PBEsol on r2SCAN+rVV10 geometries predicts that an isolated TiO2(112) slab of 6 cation layers cleaved from bulk anatase (I41/amd) (F substituted for O at 2 F per O, 1 O replaced per 29 Å² on each face) (remark: not checked against measurements; these methods wrongly put other TiO2 phases below rutile) has an energy relative to the bulk rutile (P42/mnm) phase and free HF and H2O at 0 K of -42.1 meV per cation and a parent-crystal energy referenced to the bulk P42/mnm rutile phase of -63.4 meV per cation. LDA on r2SCAN+rVV10 geometries predicts that a vacuum-separated HfO2 (-101) slab containing 8 cation layers and constructed from the monoclinic structure (space group P21/c) (bare slab subjected to a biaxial strain of -1.5%) (remark: not checked against measurements) has a surface energy σ (mean of both faces, relative to the equally strained crystal) of 1.75 J/m^2, a relative energy (unstrained monoclinic P21/c bulk taken as zero) of 458.6 meV per cation, a total energy of the uncleaved crystal at matching strain relative to that of undeformed monoclinic bulk (space group P21/c) of -1.3 meV per cation and an absolute difference in E_vac between the top and bottom surfaces of 0.00 eV. ωB97M-V//ωB97X-D3(BJ) predicts that the gas-phase dissociative ionization e⁻ + Si2 → Si⁺ + Si + 2 e⁻ (parent molecule: disilicon) (remark: not checked against measurements) has a thermodynamic threshold energy at 0 K of 11.23 eV. ωB97X-D3(BJ) gives gaseous CoH(chd) (name: (1,3-cyclohexadiene)hydridocobalt) a central atom–ligand distance d(Co–H) of 1.573 Å, a length of the shortest bond between central Co and ligand C of 2.113 Å, a longest Co–C distance from the central atom to a ligand of 2.157 Å and a H-Co-chd angle of 153 degrees. optB88-vdW//rev-vdW-DF2 predicts that the reaction NHNH* → 2 NH* on Rh(111) (remark: the same calculation in rev-vdW-DF2 missed its lab check) has a forward activation barrier from the adsorbed reactant of 0.80 eV and a transition-state energy relative to the gas-phase reactant of -1.13 eV. scalar-relativistic Hartree-Fock predicts that an isolated Fe⁰–Cu⁰ atom pair (head-on approach along the lowest potential curve found, at the stated c.m. energy) (remark: not checked against measurements) has a r_min(E = 3000 eV) of 0.3738 Å. rev-vdW-DF2 gives SiF3I/RhSi(011) (MnP-type, Si-terminated, axes b < a < c) a vibrational zero-point energy change accompanying adsorption of 0.01 eV, a Bader charge on the adsorbate (net) of 0.01 e, a ΔΦ upon adsorption (1 adsorbate per 1.58 nm²) of -0.03 eV and an ω_max of the adsorbate (harmonic) of 945 cm-1. transition-state theory on HSE06-D3(BJ)//r2SCAN+rVV10 gives the reaction Si-H* + SiH3(NSi2H6) → Si-NSi2H6* + SiH4 on Si(100)-(2×1), with one H on each dimer atom (1.18 nm² cell, gas at 10 Pa) (remark: r2SCAN+rVV10 missed its lab check on sticking probabilities; the saddle covers only part of the step; with estimated vibrations) a log10 of the forward rate constant from the adsorbed state (s⁻¹) at 250 °C of -3.8.